Relaxed structures from a DFT study of these cases:
- a 2-atom Sn cluster on TiN(111), with a full layer of NH in the places of the next N
- a single Sn adatom on TiN(111), with a full layer of NH in the places of the next N
- a 3-atom Sn cluster on TiN(111), with a full layer of NH in the places of the next N
- a 4-atom Sn cluster on TiN(111), with a full layer of NH in the places of the next N

They can include metastable forms and reference structures, such as a clean host or a free molecule. Learned potentials proposed many of the starting structures, and made any amorphous part.

A slab (H12N48O12SnTi48), relaxed in r2SCAN+rVV10 with the first 48 atoms held:
121
Lattice="10.3475 0 0 -5.1737 8.9612 0 0 0 28.9" pbc="T T F"
O 1.725 0 2
O 6.898 0 2
O -0.862 1.494 2
O 4.311 1.494 2
O 1.725 2.987 2
O 6.898 2.987 2
O -0.862 4.481 2
O 4.311 4.481 2
O -3.449 5.974 2
O 1.725 5.974 2
O -0.862 7.468 2
O 4.311 7.468 2
Ti 3.449 0 2.95
Ti 8.623 0 2.95
Ti 0.862 1.494 2.95
Ti 6.036 1.494 2.95
Ti -1.725 2.987 2.95
Ti 3.449 2.987 2.95
Ti 0.862 4.481 2.95
Ti 6.036 4.481 2.95
Ti -1.725 5.974 2.95
Ti 3.449 5.974 2.95
Ti -4.312 7.468 2.95
Ti 0.862 7.468 2.95
N 0 0 4.17
N 5.174 0 4.17
N 2.587 1.494 4.17
N 7.761 1.494 4.17
N 0 2.987 4.17
N 5.174 2.987 4.17
N -2.587 4.481 4.17
N 2.587 4.481 4.17
N 0 5.974 4.17
N 5.174 5.974 4.17
N -2.587 7.468 4.17
N 2.587 7.468 4.17
Ti 1.725 0 5.389
Ti 6.898 0 5.389
Ti -0.862 1.494 5.389
Ti 4.311 1.494 5.389
Ti 1.725 2.987 5.389
Ti 6.898 2.987 5.389
Ti -0.862 4.481 5.389
Ti 4.311 4.481 5.389
Ti -3.449 5.974 5.389
Ti 1.725 5.974 5.389
Ti -0.862 7.468 5.389
Ti 4.311 7.468 5.389
N 3.445 0.004 6.605
N 0.86 1.499 6.609
N 6.035 1.488 6.605
N 3.454 2.99 6.606
N 8.621 2.984 6.614
N 0.866 4.481 6.614
N 6.042 4.481 6.609
N -1.726 5.977 6.614
N 3.454 5.972 6.606
N -4.312 7.474 6.605
N 0.86 7.463 6.609
N 3.445 8.958 6.605
Ti 10.335 0.008 7.826
Ti 2.586 1.508 7.826
Ti 7.752 1.479 7.841
Ti -0.007 2.999 7.85
Ti 5.188 2.981 7.826
Ti -2.574 4.481 7.849
Ti 2.605 4.481 7.841
Ti -0.007 5.963 7.85
Ti 5.187 5.981 7.826
Ti -2.596 7.483 7.841
Ti 2.586 7.453 7.826
Ti -0.013 8.953 7.826
N 1.72 0.008 9.046
N 4.312 1.494 9.048
N 4.321 4.481 9.046
N 4.311 7.468 9.048
N 1.72 8.953 9.046
N 9.48 1.495 9.05
N 1.726 2.993 9.05
N 6.902 2.983 9.05
N -0.862 4.481 9.085
N -3.445 5.979 9.05
N 1.726 5.969 9.05
N -0.868 7.467 9.05
Ti 0.884 1.457 10.218
Ti 5.993 4.481 10.218
Ti 0.884 7.505 10.218
Ti 3.457 0 10.281
Ti 8.631 0.001 10.281
Ti 6.033 1.5 10.28
Ti 8.599 2.946 10.253
Ti 3.446 2.981 10.281
Ti 0.91 4.481 10.253
Ti -1.748 6.015 10.253
Ti 3.446 5.981 10.281
Ti 6.033 7.462 10.28
N 0.001 0.011 11.357
N 2.578 1.498 11.357
N 7.754 1.483 11.365
N 5.182 2.993 11.357
N 2.6 4.481 11.364
N 5.182 5.969 11.357
N -2.593 7.479 11.364
N 2.578 7.464 11.357
N 0.001 8.951 11.357
N -0.024 3.029 11.488
N -2.539 4.481 11.488
N -0.024 5.933 11.488
H 0.353 2.372 12.174
H 7.051 4.48 12.175
H 0.353 6.59 12.174
H 5.198 0.042 12.37
H 2.611 1.452 12.37
H 7.749 1.475 12.38
H 5.126 2.986 12.37
H 2.609 4.481 12.38
H 5.126 5.974 12.37
H -2.599 7.486 12.38
H 2.611 7.51 12.37
H -5.15 8.919 12.37
Sn -0.862 4.481 12.866

A slab (H12N48O12SnTi48), relaxed in RPBE with the first 48 atoms held:
121
Lattice="10.3475 0 0 -5.1737 8.9612 0 0 0 28.9" pbc="T T F"
O 1.725 0 2
O 6.898 0 2
O -0.862 1.494 2
O 4.311 1.494 2
O 1.725 2.987 2
O 6.898 2.987 2
O -0.862 4.481 2
O 4.311 4.481 2
O -3.449 5.974 2
O 1.725 5.974 2
O -0.862 7.468 2
O 4.311 7.468 2
Ti 3.449 0 2.95
Ti 8.623 0 2.95
Ti 0.862 1.494 2.95
Ti 6.036 1.494 2.95
Ti -1.725 2.987 2.95
Ti 3.449 2.987 2.95
Ti 0.862 4.481 2.95
Ti 6.036 4.481 2.95
Ti -1.725 5.974 2.95
Ti 3.449 5.974 2.95
Ti -4.312 7.468 2.95
Ti 0.862 7.468 2.95
N 0 0 4.17
N 5.174 0 4.17
N 2.587 1.494 4.17
N 7.761 1.494 4.17
N 0 2.987 4.17
N 5.174 2.987 4.17
N -2.587 4.481 4.17
N 2.587 4.481 4.17
N 0 5.974 4.17
N 5.174 5.974 4.17
N -2.587 7.468 4.17
N 2.587 7.468 4.17
Ti 1.725 0 5.389
Ti 6.898 0 5.389
Ti -0.862 1.494 5.389
Ti 4.311 1.494 5.389
Ti 1.725 2.987 5.389
Ti 6.898 2.987 5.389
Ti -0.862 4.481 5.389
Ti 4.311 4.481 5.389
Ti -3.449 5.974 5.389
Ti 1.725 5.974 5.389
Ti -0.862 7.468 5.389
Ti 4.311 7.468 5.389
N 3.445 0.003 6.639
N 0.859 1.499 6.642
N 6.036 1.488 6.639
N 3.454 2.99 6.639
N 8.622 2.985 6.647
N 0.865 4.481 6.647
N 6.043 4.481 6.642
N -1.726 5.977 6.647
N 3.454 5.972 6.639
N -4.312 7.473 6.639
N 0.859 7.462 6.642
N 3.445 8.958 6.639
Ti 10.334 0.009 7.882
Ti 2.585 1.509 7.882
Ti 7.752 1.478 7.897
Ti -0.008 3 7.908
Ti 5.188 2.981 7.882
Ti -2.572 4.481 7.907
Ti 2.605 4.481 7.897
Ti -0.007 5.962 7.908
Ti 5.188 5.981 7.881
Ti -2.596 7.484 7.896
Ti 2.586 7.452 7.882
Ti -0.013 8.953 7.881
N 1.72 0.009 9.12
N 4.311 1.494 9.12
N 9.479 1.498 9.126
N 1.724 2.994 9.126
N 6.905 2.984 9.126
N 4.322 4.481 9.12
N -3.443 5.978 9.126
N 1.724 5.967 9.126
N -0.868 7.464 9.126
N 4.311 7.468 9.12
N 1.72 8.953 9.12
N -0.862 4.481 9.163
Ti 0.885 1.455 10.312
Ti 5.991 4.481 10.312
Ti 0.885 7.507 10.312
Ti 8.632 0.001 10.371
Ti 6.032 1.501 10.371
Ti 8.601 2.949 10.36
Ti 3.445 2.98 10.371
Ti 0.906 4.481 10.36
Ti -1.747 6.012 10.36
Ti 3.445 5.982 10.371
Ti 6.033 7.46 10.371
Ti -1.716 8.96 10.371
N 0.002 0.009 11.476
N 2.579 1.496 11.475
N 7.753 1.48 11.484
N 5.18 2.993 11.475
N 2.602 4.481 11.484
N 5.18 5.969 11.476
N -2.595 7.481 11.484
N 2.579 7.465 11.476
N 0.002 8.953 11.476
N -0.021 3.024 11.623
N -2.544 4.481 11.623
N -0.022 5.937 11.623
H 0.362 2.358 12.304
H 7.035 4.481 12.305
H 0.362 6.604 12.304
H 5.197 0.045 12.495
H 2.614 1.451 12.495
H 7.744 1.466 12.505
H 5.124 2.985 12.495
H 2.619 4.481 12.505
H 5.124 5.977 12.495
H -2.603 7.495 12.505
H 2.614 7.511 12.495
H 5.197 8.916 12.495
Sn -0.862 4.481 13.043

A slab (H12N48O12SnTi48), relaxed in PBEsol with the first 48 atoms held:
121
Lattice="10.3475 0 0 -5.1737 8.9612 0 0 0 28.9" pbc="T T F"
O 1.725 0 2
O 6.898 0 2
O -0.862 1.494 2
O 4.311 1.494 2
O 1.725 2.987 2
O 6.898 2.987 2
O -0.862 4.481 2
O 4.311 4.481 2
O -3.449 5.974 2
O 1.725 5.974 2
O -0.862 7.468 2
O 4.311 7.468 2
Ti 3.449 0 2.95
Ti 8.623 0 2.95
Ti 0.862 1.494 2.95
Ti 6.036 1.494 2.95
Ti -1.725 2.987 2.95
Ti 3.449 2.987 2.95
Ti 0.862 4.481 2.95
Ti 6.036 4.481 2.95
Ti -1.725 5.974 2.95
Ti 3.449 5.974 2.95
Ti -4.312 7.468 2.95
Ti 0.862 7.468 2.95
N 0 0 4.17
N 5.174 0 4.17
N 2.587 1.494 4.17
N 7.761 1.494 4.17
N 0 2.987 4.17
N 5.174 2.987 4.17
N -2.587 4.481 4.17
N 2.587 4.481 4.17
N 0 5.974 4.17
N 5.174 5.974 4.17
N -2.587 7.468 4.17
N 2.587 7.468 4.17
Ti 1.725 0 5.389
Ti 6.898 0 5.389
Ti -0.862 1.494 5.389
Ti 4.311 1.494 5.389
Ti 1.725 2.987 5.389
Ti 6.898 2.987 5.389
Ti -0.862 4.481 5.389
Ti 4.311 4.481 5.389
Ti -3.449 5.974 5.389
Ti 1.725 5.974 5.389
Ti -0.862 7.468 5.389
Ti 4.311 7.468 5.389
N 3.445 0.003 6.593
N 0.86 1.498 6.596
N 6.036 1.489 6.593
N 3.454 2.989 6.593
N 8.621 2.985 6.601
N 0.865 4.481 6.601
N 6.042 4.481 6.596
N -1.726 5.977 6.601
N 3.454 5.972 6.593
N -4.312 7.473 6.593
N 0.86 7.463 6.596
N 3.445 8.959 6.593
Ti 10.336 0.007 7.805
Ti 2.586 1.507 7.805
Ti 7.752 1.479 7.819
Ti -0.007 2.998 7.828
Ti 5.186 2.981 7.805
Ti -2.574 4.481 7.828
Ti 2.604 4.481 7.819
Ti -0.007 5.963 7.828
Ti 5.186 5.981 7.805
Ti -2.595 7.483 7.819
Ti 2.586 7.454 7.805
Ti -0.012 8.954 7.805
N 1.72 0.007 9.014
N 4.312 1.494 9.016
N 9.48 1.495 9.018
N 1.726 2.992 9.018
N 6.902 2.984 9.018
N 4.32 4.481 9.014
N -3.446 5.978 9.018
N 1.726 5.97 9.018
N -0.867 7.466 9.018
N 4.311 7.468 9.016
N 1.72 8.954 9.014
N -0.862 4.481 9.053
Ti 3.458 -0.001 10.234
Ti 8.632 0.001 10.234
Ti 0.885 1.455 10.175
Ti 6.032 1.501 10.233
Ti 8.599 2.946 10.212
Ti 3.445 2.98 10.234
Ti 0.91 4.481 10.212
Ti 5.991 4.481 10.175
Ti -1.748 6.015 10.212
Ti 3.445 5.982 10.234
Ti 0.885 7.507 10.175
Ti 6.032 7.46 10.233
N 0.003 0.01 11.314
N 2.577 1.496 11.314
N 7.755 1.483 11.321
N 5.181 2.994 11.314
N 2.599 4.481 11.321
N 5.181 5.967 11.314
N -2.593 7.478 11.321
N 2.577 7.465 11.314
N 0.003 8.952 11.314
N -0.022 3.025 11.438
N -2.544 4.481 11.438
N -0.022 5.937 11.438
H 0.361 2.358 12.13
H 7.035 4.48 12.131
H 0.361 6.603 12.13
H 5.2 0.047 12.336
H 2.614 1.447 12.336
H 7.75 1.477 12.344
H 5.12 2.986 12.336
H 2.607 4.481 12.344
H 5.12 5.975 12.336
H -2.597 7.484 12.344
H 2.614 7.515 12.336
H -5.147 8.914 12.336
Sn -0.862 4.481 12.812
